First-principles data

## diamond (carbon), tellurium on a lattice site (Te$_{C}$), charge state -1, 1 unpaired electron, off-center Te
r²SCAN results
shortest Te–C distance among the neighbors of Te and of its initial site: 2.00 Å
Te–C bond-stretching force constant (closest C atom among the neighbours of Te and of its original site): 19.2 eV/Å²
d(Te–C) for the 2nd closest C neighboring Te or its starting site: 2.01 Å
spring constant for stretching between tellurium and the 2nd closest carbon atom adjacent to it or to its initial position: 16.7 eV/Å²
interatomic distance between Te and the 3rd through 4th nearest of the carbon atoms neighboring it or its unrelaxed position: 2.03 Å
stretching constant k(Te–C) for the 3rd–4th nearest C among atoms neighboring Te or its starting site: 16.4 eV/Å²